{"compound": "CrB2O4F2", "space_group": "Cm", "method": "r²SCAN+rVV10", "E_form [eV atom⁻¹]": -2.46}
{"compound": "SrMg₂P₂", "space_group": "P3̄m1, No. 164", "method": "r2SCAN", "E_form [eV atom⁻¹]": -1.16}
{"compound": "Fe₂GaGe", "space_group": "I4/mmm, No. 139", "method": "r2SCAN", "E_form [eV atom⁻¹]": 0.13}
{"compound": "BaHgSn", "space_group": "P63/mmc", "method": "r²SCAN+rVV10", "E_form [eV atom⁻¹]": -0.72}
{"compound": "Cs₂CuScBr₆", "space_group": "Fm3̄m, No. 225", "method": "r2SCAN", "E_form [eV atom⁻¹]": -1.69}
{"compound": "SmZn₃", "space_group": "Cmcm, No. 63", "method": "PBE", "E_form [eV atom⁻¹]": -0.32}
{"compound": "PbCrO₃", "space_group": "Imma, No. 74", "method": "r²SCAN+rVV10", "E_form [eV atom⁻¹]": -1.82}
{"compound": "ZnHfNb2O8", "space_group": "P2", "method": "r2SCAN", "E_form [eV atom⁻¹]": -2.93}
{"compound": "Na₂BaGe₄", "space_group": "I4̄2m, No. 121", "method": "r2SCAN", "E_form [eV atom⁻¹]": -0.30}
{"compound": "NaGaSe₂", "space_group": "I4̄2d, No. 122", "method": "PBE", "E_form [eV atom⁻¹]": -0.86}
{"compound": "Cs₃NbO₂(O₂)₂", "space_group": "P1, No. 1", "method": "r2SCAN", "E_form [eV atom⁻¹]": -1.86}
{"compound": "Fe2NiP", "space_group": "I-4", "method": "PBE", "E_form [eV atom⁻¹]": -0.39}